crystal	symmetry	theory	result
FeRhPdPt	I-4m2	DFT (r2SCAN)	σ_abs/V for a small spherical nanoparticle in water at λ = 400–700 nm 10 μm²/μm³; σ_abs/V for a small spherical nanoparticle in water at λ = 700–1350 nm 3.1 μm²/μm³
rhombohedral AlSiS	R-3m	r²SCAN+rVV10	Al 3p electron count per atom (filled states) 1.6; Si 3p electron count per atom (filled states) 2.9; occupied Si 3p band center relative to the valence band maximum -3.22 eV; S 3p electron count per atom (filled states) 4.7; occupied S 3p band center relative to the valence band maximum -4.54 eV
monoclinic HgTcO4Cl	C2/m	r²SCAN+rVV10	Hg 5d electron count per atom (filled states) 9.8; occupied Hg 5d band center relative to the valence band maximum -4.79 eV; Tc 4d electron count per atom (filled states) 4.2; occupied Tc 4d band center relative to the valence band maximum -4.66 eV; O 2p electron count per atom (filled states) 4.7; occupied O 2p band center relative to the valence band maximum -2.42 eV
Sr2Ag3ZnSn4	P-4m2	DFT (r2SCAN)	E_form -0.38 eV per atom
CdTcO4Br	C2/m	r²SCAN shifted to the HSE06 gap	real part of the refractive index for E ∥ b at 589 nm 2.00; refractive index along a* (λ = 589 nm) 2.05; refractive index n_c at 589 nm 2.07
Ce2AsI2	P-3m1	r²SCAN+rVV10	local magnetic moment on Ce 1.06 Bohr magnetons; local magnetic moment on As -0.03 Bohr magnetons
hexagonal YIr6Si4	P-6m2	DFT (r2SCAN)	modulus of rigidity (G) 116 GPa; Young's modulus 303 GPa; Poisson's coefficient ν 0.31; ρ_calc 13.9 g/cm3; incompressibility K 260 GPa; Ranganathan–Ostoja-Starzewski anisotropy index 0.03
trigonal Rb2Bi2Ga2O7	P-3m1	DFT (r2SCAN)	energy offset between the first and second valence bands 0.00 eV